r2SCAN meta-GGA predicts that orthorhombic intermetallic MgZr6Rh5 (#71) has a CIELAB lightness of 76, a color coordinate a* of 2, a b* of 9 and a C* value in CIELAB color space of 9. r2SCAN meta-GGA gives trigonal cesium rubidium aluminum fluoride CsRbAlF6 (#156) a product of resistivity and electron mean free path along the least favourable axis of 172 ×10⁻¹⁶ Ω m² and a spin polarization of the current of -100 %. r2SCAN meta-GGA gives cubic intermetallic YScIr4 (#216) a volume-specific absorption cross-section σ_abs/V of a small sphere in H₂O (400–700 nm) of 8.6 μm²/μm³ and a volume-specific absorption cross-section σ_abs/V of a small sphere in H₂O (700–1350 nm) of 3.1 μm²/μm³. r2SCAN+rVV10 gives CsLaTiS4 (P21/m) a b-axis hole effective mass of 0.65 m_0, an effective mass of holes in the a direction of 2.8 m_0 and an effective mass of holes along c* of 12 m_0. r2SCAN+rVV10 gives triclinic C17H13AgClN3O4S (#2) an electron density-of-states effective mass of 2.3 m_0, a 300 K effective density of conduction-band states NC of 8.9e+19 cm⁻³, an energy separation between the two lowest conduction bands of 0.39 eV, a mh* of 18 m_0, a density-of-states mass md* for holes of 11 m_0 and a Nv at 300 K of 9.3e+20 cm⁻³. r2SCAN meta-GGA gives tetragonal yttrium titanium aluminum nitride Y2TiAlN (#123) a nearest-neighbour bond length d(Ti–N) of 2.04 angstrom, a nearest-neighbour bond length d(Y–N) of 2.44 angstrom and a nearest-neighbour bond length d(Y–Al) of 3.18 angstrom. r2SCAN meta-GGA predicts that LaNiPdAl5 (Imm2) has a DOS(EF) of 0.30 per eV per atom. r2SCAN meta-GGA predicts that rhombohedral gallium ruthenium fluoride GaRuF6 (#148) has a Nv at 300 K of 3.5e+21 cm⁻³, an E(VB) − E(VB−1) in the spin channel of the valence-band maximum of 0.00 eV and an energy spacing ΔE between the α- and β-spin valence-band tops of 0.42 eV.